Calculated properties

atomic Cl adsorbed on chlorinated α-Al2O3(0001), with 5.1 terminal Cl and 5.1 bridging OH per nm², surface coverage 0.73 /nm² / r2SCAN+rVV10 / deformation energy of the surface: 0.27 eV / interaction energy of the deformed adsorbate and surface: -1.12 eV / nonlocal dispersion term of the adsorption energy: -0.17 eV / zero-point energy change on adsorption: 0.02 eV / highest harmonic wavenumber of the adsorbate: 171 cm-1
hydroxylated α-cristobalite SiO$_2$(101) (single silanols, 4.9 OH/nm²), band of the antisymmetric C-H stretch of CH3 bonded to C (2 modes per cell) at the reacting site after the step O-H* + Si(nPr)Cl3 → O-Si(nPr)Cl2* + HCl, cell area 1.6 nm² / DFT-PBEsol (remark: such values missed their lab check in r2SCAN+rVV10; the product may have lower forms) / harmonic wavenumber (intensity-weighted mean): 3028 cm-1
Si(001) with an overlayer of SiO$_2$, Si atom (bonded to 1 O at 1.67 Å and 3 Si at 2.36 to 2.57 Å; 1.4 Å from the defect's centre; 0.6 Å into the Si from the interface) at an O vacancy (charge 0; 0.5 Å into the amorphous SiO2 from the interface) in a stack / HSE06 ΔSCF (remark: atoms' shifts narrowly missed their lab check; one small model of the interface; the frozen core made Si's shifts 12% too large in test molecules) / core-level Si 2p binding-energy shift (relative to the mean line inside the Si without the defect): 1.33 eV
one Mn atom on free-standing monolayer InSe with one Se vacancy in the upper face, where it lands from above / r2SCAN+rVV10 (remark: this method missed its lab check) / height above the sheet's mid-plane: 2.88 Å
amorphous multicomponent oxide with In, Ga and Zn cations in a mole ratio of 3:1:1, O atom (of a hydroxyl; neighbours In at 2.27 Å (which has 6 O), In at 2.28 Å (6 O), In at 2.62 Å (6 O); H at 0.972 Å; 0.97 Å from the defect) at interstitial H (charge +1; as a hydroxyl; nearest metals In at 2.6 Å, In at 2.6 Å, In at 3.0 Å, Ga at 3.2 Å and In at 3.8 Å) / LAK on r2SCAN geometries (remark: such values missed their lab check; a learned potential made the glass) / quadrupole coupling C_Q of ¹⁷O: -6.60 MHz / field-gradient asymmetry η: 0.45
clean Si(001)-2×1, reaction GeH4(g) → GeH3* + H* (dissociative adsorption) at the two atoms of one dimer (bare Ge and bare Ge), 2.36 nm² cell / transition-state theory on r2SCAN+rVV10 (remark: this method missed its lab check on barriers) / log10 of the rate constant of crossing the barrier in s⁻¹ (from the adsorbed state, 800 °C): 9.7 / log10 of the rate constant of crossing the barrier in s⁻¹ (from the adsorbed state, 1000 °C): 10.2
aqueous conversion of [Hf(NH2O)(OH)3(H2O)2] (distorted pentagonal bipyramidal, singlet, ligand bound by 1 O on N and 1 amine N) to [Hf(NH2OH)(OH)4(H2O)] (octahedral, singlet, ligand bound by 1 O on N, protonated at amine N), balanced by liquid water; ligand, in any protonation state: hydroxylamine / ωB97M-V/SMD//B3LYP-D4 with no outer waters (remark: not checked against measurements) / standard Gibbs energy change at 25 °C: -2.3 kJ/mol
AlN, interstitial B (B$_{i}$), charge state +3 / DFT-r2SCAN / distance from B to N (the 3 nearest N): 1.50 Å / stretching force constant between B and N (the 3 nearest N): 13.0 eV/Å² / distance from B to Al (the 3 nearest Al): 2.18 Å / stretching force constant between B and Al (the 3 nearest Al): 8.4 eV/Å²
amorphous multicomponent oxide with In, Ga and Zn cations in a mole ratio of 3:1:2, Zn atom (neighbours O at 1.95, 1.98, 1.99 and 2.48 Å; H at 1.77 Å; nearest metal Zn at 2.89 Å; 1.77 Å from the defect) at interstitial H (charge -1; as H on metal; nearest metals Zn at 1.8 Å, In at 1.9 Å, Zn at 2.5 Å, In at 2.7 Å and Ga at 3.3 Å) / LAK on r2SCAN geometries (remark: such values missed their lab check; a learned potential made the glass; usually not the lowest form at this charge; includes a lasting rearrangement of the glass) / quadrupole coupling C_Q of ⁶⁷Zn: 17.1 MHz / field-gradient asymmetry η: 0.77
low-k organosilicate glass (SiCOH) with a 1:1 CH3:Si ratio (Si$_{22}$C$_{22}$O$_{33}$H$_{66}$ supercell), one CH4 molecule, in the limiting constriction of one cell, whose centre lies 1.79 Å from the nearest atom of the undistorted network, shortest contact 2.25 Å for H···O / r2SCAN+rVV10 (remark: the glass is a bond-switching model; one of the path's saddles is unconfirmed, so the barrier may be too low; a lower path may be missing) / length of the hop over the barrier: 2.5 Å / largest net move of an atom of the glass in the hop over the barrier: 2.2 Å / barrier of that single hop from its shallower side (at coarser settings): 0.02 eV / barrier of that single hop from its deeper side (at coarser settings): 0.17 eV
substitutional Cu at a lattice site 2.3 Å below the stepped Ru(10$\bar{1}$5) surface / r2SCAN+rVV10 on rescaled rev-vdW-DF2 geometries (remark: the same calculation in rev-vdW-DF2 missed its lab check on pure metals) / substitution energy (Cu taken from solid Cu, Ru returned to solid Ru): 0.71 eV / segregation energy (from the like site 3.9 Å deep, negative if this site is favored): -0.12 eV
metal-insulator-metal stack (monoclinic HfO$_2$(010), Mo(110) electrodes, O excess of 5.6 atoms/nm²), O atom (bonded to 2 Hf at 2.23 to 2.28 Å and 3 Mo at 2.27 to 2.47 Å; 1.6 Å into the monoclinic HfO2(010) from the electrode's outer plane) in a stack / LAK ΔSCF on r2SCAN geometries (remark: atoms' shifts narrowly missed their lab check; one small model of the interface; the shift's zero is unsure by a few tenths of an eV) / core-level O 1s binding-energy shift (relative to the mean line 3 to 5.5 Å from the metal in the monoclinic HfO2(010)): -0.32 eV
amorphous In-Ga-Zn oxide (In:Ga:Zn = 1:3:2), H atom (neighbours Ga at 1.68 Å (which has 3 O), Ga at 1.74 Å (3 O); nearest O at 2.66 and 2.72 Å) at an O vacancy holding one H (charge 0; as H on metal; the missing O was bonded to 3 Ga; nearest metals Ga at 1.9 Å, Ga at 1.9 Å, Ga at 2.0 Å, Ga at 3.3 Å and Ga at 3.3 Å) / DFT-r2SCAN (remark: a learned potential made the glass; it may ionize in a larger cell; this form is never the stable one in HSE06) / net s spin on the atom (in its PAW sphere): 0.008 electrons
a free-standing (0001) film of 4 cation layers cut from hexagonal (P-3m1) La2O3, indexed on a 3.9 × 3.9 × 6.1 Å cell, 2×2 cell, with 3 H2O taken up on each face per 53 Å² cell / r2SCAN+rVV10 (remark: not checked against measurements; the film left that phase as it relaxed, and what it became depends on the search; the phase may yet survive in DFT; sensitive to the arrangement of H) / magnitude of the difference between its faces' vacuum levels: 0.00 eV
a-Si$_3$N$_4$ with 4.3 NH$_2$/nm² and 4.3 NH/nm², intact adsorbed AlMe2(OiPr), at a coverage of 0.86/nm² / r2SCAN on r2SCAN+rVV10 geometries (remark: one small patch, and a learned potential made the glass; the surface is metastable, as it has a lower form) / shift of the vacuum level by the adsorbate (relative to the adsorbate-free surface): 0.70 eV
Si, interstitial Cl (Cl$_{i}$), most stable geometry for each charge state / DFT-HSE06 / lowest principal value of the elastic dipole (positive if it expands the crystal) (charge +1, Fermi level at the valence band top): 5.0 eV / middle principal value of the elastic dipole (positive if it expands the crystal) (charge +1, Fermi level at the valence band top): 6.3 eV / highest principal value of the elastic dipole (positive if it expands the crystal) (charge +1, Fermi level at the valence band top): 26.4 eV
SiH$_3$SiH$_2$ on the (110) surface of molybdenum precovered with 1.7 (CH$_3$)$_3$CN species per nm², surface cell area 1.75 nm² / rev-vdW-DF2 (remark: this method missed its lab check on clean surfaces; the clean surface's cell may differ in width) / change in adsorption energy from the clean surface (positive if weaker): -0.14 eV
hydrogenated amorphous silicon nitride (SiN:H) with 20% H (modelled as Si44N62H26), one NH3 molecule / transition-state theory on r2SCAN+rVV10 (remark: not checked against measurements; the glass is a bond-switching model; may hold only below about 10^0 Pa; for the intact gas, which may also react with the glass; uncertain by an order of magnitude or more; a real film may be far more permeable; in some cells a lower path may be missing) / log10 of the permeability in mol/(m s Pa) (dilute gas, 25 °C, median over 5 cells): -47.4
gas-phase dissociative ionization e⁻ + PH2Me → PH2 + CH3⁺ + 2 e⁻ / B2GP-PLYP-D3(BJ)//ωB97X-D3(BJ) (remark: not checked against measurements) / thermochemical threshold energy at 0 K: 12.69 eV
c-In$_2$O$_3$, As atom occupying an In lattice site (As$_{In}$), at the 8a Wyckoff position with 6 O nearest neighbours, average distance 2.18 Å / DFT-r2SCAN / Bader charge of the As atom (defect charge +2): 2.76 e
free pair of neutral aluminum and bromine atoms, pair energy minus the sum of the isolated-atom energies, lowest state found / scalar-relativistic CCSD(T) (remark: not checked against measurements) / interaction energy (1.1 Å apart): 56.83 eV / interaction energy (1.2 Å apart): 37.95 eV / interaction energy (1.3 Å apart): 24.40 eV / interaction energy (1.4 Å apart): 14.75 eV / interaction energy (1.5 Å apart): 8.015 eV / interaction energy (1.6 Å apart): 3.409 eV
bare Rh(111), surface Rh atom (bonded to 9 Rh, and to O of the adsorbate; 0.1 Å above the adsorbate-free surface's top heavy atom; one of 2 alike) beside intact adsorbed HCHO, coverage 1.01 per nm² / RPBE ΔSCF on r2SCAN+rVV10 geometries / core-level Rh 3d5/2 binding energy (from the Fermi level, calibrated to one measured line): 306.99 eV / core-level Rh 3d5/2 binding-energy shift (relative to the substrate's own line): -0.23 eV
amorphous multicomponent oxide with In, Ga and Zn cations in a mole ratio of 3:2:1, In atom (neighbours O at 2.13, 2.19, 2.20 and 2.30 Å; H at 1.77 Å; nearest metal Ga at 2.92 Å; 1.77 Å from the defect) at an O vacancy holding one H (charge -1; as H on metal; the missing O was bonded to 2 In and 1 Zn; nearest metals In at 2.0 Å, Zn at 2.3 Å, In at 2.5 Å, Ga at 2.8 Å and Ga at 3.4 Å) / HSE06 on r2SCAN geometries (remark: such values missed their lab check, which had only other elements; a learned potential made the glass; it may ionize in a larger cell; metals trap two of the electrons, and in HSE06 such forms are almost never as stable as charge +1) / quadrupole coupling C_Q of ¹¹⁵In: -333 MHz / field-gradient asymmetry η: 0.14
aqueous cleavage of the Si-Sb bond of SiH2(OH)-SbH2 (a cluster model of antimony-doped silicon) by HF2⁻, associative pathway, 3 additional explicit waters, etchant concentration 1 mol/L / ωB97M-V/SMD//B3LYP-D4 (remark: this method missed its lab check) / electronic energy of the reactant complex relative to the separated reactants: -41.7 kJ/mol / electronic energy of the first intermediate relative to the separated reactants (adduct): -27.5 kJ/mol / electronic energy of the second transition state relative to the separated reactants (Si-Sb breaks and H transfer): -31.2 kJ/mol / electronic energy of the second intermediate relative to the separated reactants (with the bond broken and a new group on the center): -44.5 kJ/mol / electronic energy of the third transition state relative to the separated reactants (H transfer): -20.9 kJ/mol / electronic energy of the product complex relative to the separated reactants: -136.4 kJ/mol
gaseous SnMe3(OSiH3), name: trimethyl(siloxo)tin / ωB97M-V//ωB97X-D3(BJ) / change in the cation's energy on relaxing from the neutral's geometry: -0.77 eV
GaInO$_4$Zn (P2/m), vacant Zn site (Vac$_{Zn}$), Ga and Zn ordered in rows, charge +1, spin 1/2, about C1 symmetry, nucleus: O with 1 O at 1.32 Å, 1 Ga at 2.03 Å and 1 Zn at 2.18 Å, 1.32 Å from the atom with the most spin / DD-PBE0 on HSE06 geometries (remark: the state is in doubt) / isotropic ¹⁷O hyperfine coupling a: -39.3 MHz / axial ¹⁷O hyperfine coupling b (A∥ = a + 2b): -63.0 MHz / quadrupole coupling eQVzz/h of ¹⁷O: -13.6 MHz / net spin on the atom (in its Voronoi cell): 0.349 electrons
wurtzite AlN with Mg on 8.33% of the cation sites and Ti on 8.33% of the cation sites, (0001) film at -1% biaxial strain, one quasi-random Al40Mg4Ti4N48 cell / r2SCAN+rVV10 / mean Bader charge of Al: 2.50 e / mean Bader charge of Mg: 1.69 e / mean Bader charge of Ti: 2.04 e / mean Bader charge of N: -2.39 e
gas-phase silyl group transfer between HfF$_4$ and Si$_2$H$_6$ producing Hf(SiH$_3$)F$_3$ and SiH$_3$F / ωB97M-V//ωB97X-D3(BJ) / Eckart tunneling factor at the highest transition state (100 °C): 1 / Eckart tunneling factor at the highest transition state (200 °C): 1 / Eckart tunneling factor at the highest transition state (300 °C): 1 / Eckart tunneling factor at the highest transition state (400 °C): 1
CsCl-type RuAl(110) / 4 atomic planes of rock-salt TiN(001) / CsCl-type RuAl(110) junction, films in order from the bottom, supercell of 7/10/7 surface cells, strained ≤ 0.9% to match, close-packed rows of each film at 9° then 9° to those of the film below / DFT-PBEsol (remark: the same calculation in r2SCAN missed its lab check; an idealized interface; a lower structure may exist) / work of adhesion (between the TiN and the upper RuAl): 2.25 J/m²
one Ru atom on free-standing pristine graphene, at 6% biaxial tension / r2SCAN+rVV10 (remark: not checked against measurements) / barrier to pass through the sheet from where it lands: 3.36 eV
initially bare MgO(100), after adsorbing 2.8 HCl per nm², reaction HCl(g) → HCl(surface, split or whole), 1.41 nm² cell / RPBE//r2SCAN+rVV10 (remark: not checked against measurements; a rebuilt layer, which a real surface needn't reach) / mean reaction energy (from zero up to this coverage): -0.88 eV / mean reaction energy (from 0.7 per nm² up to this coverage): -0.90 eV
bare Cu(111) vs. a-SiO$_2$ (4.1 OH/nm²), initial uptake of Mo(CO)6 with no inhibitor, precursor partial pressure 10 Pa / transition-state theory on r2SCAN+rVV10 (no better than guessing on published processes) (remark: this method missed its lab check on sticking probabilities; first steps on ideal surfaces, not a film's selectivity; one patch of a glass that a learned potential made; the slab has a lower form; this approach missed its lab check on selectivity; uptake on Cu(111) may be too high) / log10 of the uptake rate on Cu(111) over that on SiO2 (150 °C): 9.9 / log10 of the uptake rate on Cu(111) over that on SiO2 (250 °C): 8.0